Relaxed structures from a DFT study of interstitial Ni in In3AlAs4 (P-43m)

They can include metastable forms and reference structures, such as a clean host or a free molecule. Learned potentials proposed many of the starting structures, and made any amorphous part.

A periodic cell (Al6As24In18Ni, charge +4), relaxed in DD-RSH-CAM:
49
Lattice="-5.9727 -5.9727 5.9727 -5.9727 5.9727 5.9727 -5.9727 0 -11.9455" pbc="T T T"
In -8.95 -0.022 -8.966
As -7.395 1.429 -7.411
In -9.075 -3.014 -5.969
Al -5.953 0.068 -5.963
In -8.946 2.953 -5.99
As -7.368 -1.446 -4.562
As -10.479 1.387 -4.572
As -10.546 -4.59 -4.516
As -13.362 -1.411 -4.544
As -4.502 1.422 -4.517
In -11.917 2.962 -3.079
In -11.959 -3.007 -2.991
In -2.946 -0.022 -2.971
In -5.953 -3.016 -2.862
In -8.989 0.006 -2.941
As -7.331 1.385 -1.465
As -10.506 -1.466 -1.427
As -16.478 -1.418 -1.401
As -4.504 -1.414 -1.407
As -13.364 1.411 -1.42
As -10.49 4.537 -1.397
In -8.947 -3.016 0.025
Al -11.926 -0.088 0.012
Al -5.934 -0.014 0.012
In -8.798 2.93 0.006
Ni -11.922 2.993 -0.018
As -13.357 -1.472 1.434
As -7.394 -1.405 1.414
As -1.428 -1.418 1.42
As -10.515 1.442 1.419
As -4.519 1.437 1.418
As -7.352 4.556 1.448
In -14.864 0.017 2.938
In -11.89 -3.007 2.99
In -5.994 -3.009 2.988
In -8.877 -0.023 3.049
In -5.922 2.964 2.989
As -10.502 -1.405 4.544
As -4.567 -1.403 4.524
As -7.388 -4.548 4.557
As -13.387 1.4 4.58
As -7.359 1.458 4.561
In -8.936 -2.998 5.967
Al -11.922 -0.009 5.978
Al -5.976 -0.006 5.974
In -8.945 2.958 5.978
Al -5.979 5.961 5.967
As -10.53 1.455 7.395
In -9.018 -0.051 8.909

A periodic cell (Al6As24In18Ni, charge -2), relaxed in DD-RSH-CAM with forces of up to 0.11 eV/Å left:
49
Lattice="-5.9727 -5.9727 5.9727 -5.9727 5.9727 5.9727 -5.9727 0 -11.9455" pbc="T T T"
As -7.38 1.467 -7.492
As -10.503 4.519 -7.392
Al -11.949 0.016 -5.962
Al -5.953 0.143 -5.98
In -8.948 2.921 -5.968
In -8.862 -2.819 -5.928
As -10.468 -4.61 -4.619
As -13.336 -1.462 -4.566
As -7.34 -1.197 -4.511
As -10.546 1.434 -4.513
In -11.825 -3.005 -3.047
In -14.892 -0.049 -2.99
In -11.985 3.006 -2.978
In -3.129 -0.081 -2.898
In -8.957 0.082 -2.915
As -4.821 -1.625 -1.64
As -13.382 1.404 -1.453
As -10.521 -1.401 -1.406
As -7.342 1.469 -1.392
As -10.559 4.543 -1.379
Al -5.865 -0.047 -0.064
In -8.908 -2.904 0.039
In -8.889 3.039 0.016
Al -11.907 0.103 0.103
Ni -14.061 0.874 0.859
As -10.455 -4.48 1.434
As -13.421 -1.449 1.414
As -10.298 1.408 1.45
As -4.536 1.441 1.415
As -7.303 -1.397 1.461
As -7.404 4.587 1.509
In -12.594 2.338 2.336
In -11.941 -2.957 2.969
In -5.942 -3.035 2.988
In -2.987 -0.006 2.961
In -5.974 2.978 2.995
In -14.893 0.022 3.149
In -8.851 -0.015 3.059
As -7.426 -4.589 4.507
As -4.555 -1.416 4.541
As -10.51 -1.405 4.564
As -7.397 1.487 4.616
As -13.32 1.43 4.731
In -8.938 -2.997 5.947
In -9.091 3.103 5.872
Al -5.994 5.957 5.963
Al -11.904 -0.003 6.08
As -10.432 1.428 7.417
As -7.44 4.521 7.362

A periodic cell (Al6As24In18Ni, charge -2), relaxed in DD-RSH-CAM with forces of up to 0.18 eV/Å left:
49
Lattice="-5.9727 -5.9727 5.9727 -5.9727 5.9727 5.9727 -5.9727 0 -11.9455" pbc="T T T"
As -7.382 1.473 -7.478
In -8.934 -2.755 -5.983
Al -5.96 0.14 -5.964
In -8.936 2.969 -5.971
Al -11.95 0.039 -5.947
As -10.502 -4.596 -4.57
As -13.341 -1.434 -4.548
As -7.351 -1.218 -4.522
As -10.52 1.456 -4.517
In -11.853 -2.956 -3.021
In -14.898 -0.014 -2.981
In -11.965 3.069 -3.03
In -3.107 -0.091 -2.891
In -8.961 0.057 -2.928
In -5.915 2.958 -2.93
As -4.817 -1.625 -1.642
As -13.331 1.444 -1.495
As -16.468 -1.422 -1.406
As -10.495 -1.421 -1.401
As -7.358 1.436 -1.386
As -10.583 4.517 -1.338
Al -5.865 -0.048 -0.071
In -8.893 -2.921 0.05
Al -0.016 0.002 0.001
In -8.875 3.024 0.031
Al -11.872 0.065 0.065
Ni -14.115 0.807 0.791
As -10.439 -4.498 1.442
As -7.312 -1.385 1.447
As -1.484 -1.438 1.359
As -10.317 1.404 1.444
As -4.539 1.439 1.405
As -13.346 -1.49 1.46
As -7.387 4.566 1.511
In -12.581 2.352 2.339
In -5.979 -3.038 2.971
In -2.98 0.012 2.954
In -5.952 2.966 3.004
In -8.859 -0.007 3.052
In -14.925 -0.042 3.191
As -7.422 -4.58 4.516
As -4.609 -1.373 4.492
As -10.481 -1.416 4.58
As -7.4 1.489 4.613
As -13.325 1.415 4.706
In -9.105 3.077 5.861
In -8.922 -3.005 5.97
Al -11.906 -0.015 6.069
As -10.456 1.435 7.418
